First-principles data

1. tetragonal ordered SrS0.25Se0.75 in P4/mmm: PBEsol static dielectric constant ε0 11.8
2. orthorhombic TaNbCN in Imm2: r2SCAN mean atomic volume 11.1 Å^3/atom